Computed values

strontium fluoroberyllate (No. 14)
functional: DFT-r2SCAN
effective hole mass along a direction 10° from the a axis: 4.5 m₀
effective mass of holes at 10° to the ab-plane normal: 19 m₀

LaAg9Zn3 (No. 12)
functional: DFT-r2SCAN
R at λ = 450 nm: 64 %
R at λ = 550 nm: 72 %
R at λ = 633 nm: 77 %
R at λ = 650 nm: 77 %

Cs3LiCr2Br9 (No. 164)
functional: r2SCAN+U+rVV10
total magnetic moment per atom: 0.5 μB per atom

Zr6Ru5Ir (Immm)
functional: DFT-r2SCAN
ε2 at 3 eV excluding the intraband (Drude) term: 19
ε2 at 5 eV excluding the intraband (Drude) term: 14

FeRu3O6 (No. 65)
functional: r2SCAN+U
average QTAIM charge of Fe: 1.49 e
average QTAIM charge of Ru: 1.62 e
average QTAIM charge of O: -1.06 e

Rh2PdGa3 (No. 123)
functional: DFT-r2SCAN
V/N: 14 A^3/atom

RbCoCr2O8 (No. 2)
functional: r2SCAN+U
mean Bader basin volume V_Bader of Rb: 27.9 Å3
mean Bader basin volume V_Bader of Co: 7.0 Å3
mean Bader basin volume V_Bader of Cr: 7.1 Å3
mean Bader basin volume V_Bader of O: 15.6 Å3

Sc5PS5 (No. 12)
functional: DFT-r2SCAN
Sc 3d projected DOS at the Fermi level (states/eV per Sc atom): 0.57
P 3p projected DOS at the Fermi level (states/eV per P atom): 0.055
S 3p projected DOS at the Fermi level (states/eV per S atom): 0.047

Sc5PtGa4 (No. 123)
functional: DFT-r2SCAN
ρ × λ (worst axis): 43.3 ×10⁻¹⁶ Ω m²

Ra2PCl (R-3m)
functional: r2SCAN+rVV10
mean Bader basin volume V_Bader of Ra: 34.9 Å3
mean Bader basin volume V_Bader of P: 44.9 Å3
mean Bader basin volume V_Bader of Cl: 37.7 Å3

ZrTi2Ru (No. 71)
functional: DFT-r2SCAN
reflection dip wavelength λ_dip: 400 nm
reflectivity at the dip wavelength: 49 %

Ta2NbGa (No. 123)
functional: DFT-r2SCAN
L*: 80
color coordinate a*: 0.00
b* value: -1
CIELAB chroma: 1